Calculated properties

Task: estimate the r2SCAN result for the (230) surface plane of B4As3P in Pmn2_1.
Answer: surface energy 1.39 J/m²

Q: What does r2SCAN give for the (110) surface of Zr2TiMoSi2 in P-4m2?
A: The surface energy is 2.34 J/m².

Task: estimate the r2SCAN result for the (0001) surface plane of chromium vanadium nitride Cr2V4N7 in P-6m2.
Answer: surface energy 2.80 J/m²

Q: What does r2SCAN+rVV10 give for the (100) surface plane of Ba4P2S in I-42d?
A: The surface energy is 0.67 J/m².

Task: estimate the r2SCAN result for the (001) surface plane of Ba4La2Cu5TaO14 in P4/mbm.
Answer: surface energy 1.40 J/m²

Task: estimate the r2SCAN result for the (101) surface plane of dicalcium aluminate in Pmna.
Answer: surface energy 0.69 J/m²

Task: estimate the r2SCAN result for the (130) surface plane of Hf3Pt2CuInSn2 in Imm2.
Answer: surface energy 1.94 J/m²

Task: estimate the r2SCAN result for the (010) surface plane of indium aluminum fluoride InAlF4 in Pnma (remark: may be polar).
Answer: surface energy 1.65 J/m²

Task: estimate the r2SCAN+U+rVV10 result for the (001) surface plane of Cr9Si2O15(CH3)2(BO3) in P-1.
Answer: surface energy 0.07 J/m²

Q: What does r2SCAN+rVV10 give for the (111) surface plane of cesium sodium lead bromide Cs6NaPb5Br18 in P-1?
A: The surface energy is 0.26 J/m².

Task: estimate the r2SCAN+rVV10 result for the (101) surface plane of nickel iridium silicide NiIrSi2 in Pmn2_1 (spin-unpolarized).
Answer: surface energy 2.08 J/m²

Task: estimate the r2SCAN result for the (001) surface plane of thenardite-type cadmium orthosilicate.
Answer: surface energy 0.92 J/m²

Q: What does r2SCAN+rVV10 give for the (111) surface of Li2InBS3 in Pnma (remark: perhaps lowered by a distortion)?
A: The surface energy is 0.34 J/m².

Task: estimate the r2SCAN+rVV10 result for the (010) surface plane of Ga3AsSe3 in Cm.
Answer: surface energy 0.59 J/m²

Task: estimate the r2SCAN result for the (11-1) surface plane of Sr24MnNbW6N32 in P1 (spin-unpolarized) (remark: may be polar).
Answer: surface energy 0.97 J/m²

Q: What does r2SCAN+rVV10 give for the (111) surface plane of indium gallium oxide In3GaO6 in Ia-3?
A: The surface energy is 1.16 J/m².